BaMoON$_{2}$ (C222$_{1}$, no. 20) by HSE06 with spin–orbit coupling => undoped carriers of each sign (900 K) 2.8e+15 per cm³
CaHI (P4/nmm, no. 129), p-type carriers by r2SCAN with spin–orbit coupling => Seebeck coefficient at 900 K (doping 1e+18 per cm³) 666 μV/K, Seebeck coefficient at 900 K (doping 1e+19 per cm³) 468 μV/K, Seebeck coefficient at 900 K (doping 1e+20 per cm³) 278 μV/K, Seebeck coefficient at 900 K (doping 1e+21 per cm³) 135 μV/K
Li$_{2}$(N$_{2}$H$_{4}$)(BH$_{4}$)$_{2}$ (P2$_{1}$2$_{1}$2$_{1}$, no. 19) by r2SCAN+rVV10 => mean on site force constant (Li) 51 N/m, mean on site force constant (B) 501 N/m, mean on site force constant (N) 743 N/m, mean on site force constant (H) 186 N/m
Gd$_{3}$CCl$_{3}$ (I4$_{1}$32, no. 214) by DFT-r2SCAN (remark: without LO-TO splitting) => highest zone-center phonon frequency 393 cm⁻¹